Formula & Symmetry & Functional & Result \\
\hline
vanadium tin platinum selenide (VSnPtSe$_6$) & P3m1, #156 & rev-vdW-DF2 & volume 23 A^3/atom \\
C$_{26}$H$_{20}$N$_2$O$_4$S$_4$ & C2/c, #15 & rVV10 & ΔE$_f$ -0.2 eV/atom \\